Formula & Space group & Case & Theory & Remark & Result \\
\hline
ternary skutterudite Ge3Ir2S3 & R-3 & oxygen atom occupying a sulfur lattice site, crystallographic site 18f, atomic coordinates (0.03, 0.19, 0.83) & HSE06 & - & transition level above valence band (0/-1) 1.34 eV; transition level below conduction band (0/-1) 0.25 eV; transition level above valence band (-1/-2) 1.45 eV; transition level below conduction band (-1/-2) 0.15 eV \\
boron subphosphide & R-3m & nitrogen atom occupying a phosphorus lattice site & HSE06 & - & transition level above valence band (0/-1) 2.19 eV; transition level below conduction band (0/-1) 1.03 eV; transition level above valence band (-1/-2) 3.08 eV; transition level below conduction band (-1/-2) 0.13 eV \\
dirhodium trioxide & Pbcn & manganese atom occupying a rhodium lattice site & r2SCAN with HSE06 band edges & further charges may be stable & transition level above valence band (+1/0) 1.21 eV; transition level below conduction band (+1/0) 1.33 eV \\
Ba2CaUO6 & C2/m & oxygen-site vacancy, Wyckoff position 8j (0.04, 0.26, 0.31) & DD-RSH-CAM & further charges may be stable & transition level above valence band (+2/+1) 2.55 eV; transition level below conduction band (+2/+1) 3.31 eV; transition level above valence band (+1/0) 4.03 eV; transition level below conduction band (+1/0) 1.82 eV \\